First-principles data

- PdCo$_2$ [#123]: TPSS magnetic moment 1.47 μB per atom